Computed values

## CdAs2 (space group I4122), Mn substituting for As, 1 in 16
r²SCAN results
unit-cell parameter c: 4.662 Å
mean distance between the dopant and its 4 nearest neighbours: 2.650 Å
relative change in volume per atom: 0.069 %

## KCNS, (010) film, about 13 Å thick, with O for the outermost S
GGA-PBEsol results
valence band maximum below the vacuum level: 5.7 eV